optB88-vdW//rev-vdW-DF2 predicts that cyclo[C(CHC)CHCCHCHCH]_ad + O_ad → cyclo[C(CHC)CCCHCHCH]_ad + OH_ad on the (0001) surface of Ru (remark: not checked against measurements) has a reaction energy (each species adsorbed separately) of 0.81 eV. RPBE//rev-vdW-DF2 gives the conversion of adsorbed NH3 and adsorbed iodine into adsorbed NH2 and adsorbed HI on Al/Rh-terminated RhAl(110) (remark: not checked against measurements) a reaction energy (each species adsorbed separately) of 1.79 eV.